Simulation summary

Compound, Space group, Theory, Result
NbVPd2, P4/mmm, r2SCAN meta-GGA, width of the hyperbolic region 0.00 eV; average interband ε₂ between 800 and 2500 nm 53
Pt₃CaSi₂, C2/m, r2SCAN meta-GGA, average Bader volume of Ca 13.2 Å³; average Bader volume of Pt 22.7 Å³; average Bader volume of Si 11.5 Å³
Sr2ZrOsO6, C2/m, r2SCAN meta-GGA, local magnetic moment on Os 0.99 μB
Ni₂MnCr, I4̄m2, r2SCAN meta-GGA, ħω_p 3.69 eV; √⟨v_F²⟩ 2.47 ×10⁵ m/s; figure of merit ρ_0λ 12.0 ×10⁻¹⁶ Ω m²; minimum plasma frequency 3.34 eV; plasma frequency along the direction where it is highest 4.31 eV; ρλ along the most favorable axis 10.6 ×10⁻¹⁶ Ω m²